First-principles data

* Au7Pd2Sc3 (No. 123), no spin: r²SCAN D_calc 13.55 g/cm^3, cohesive energy 4.28 eV per atom, D(EF) 0.629 per eV per atom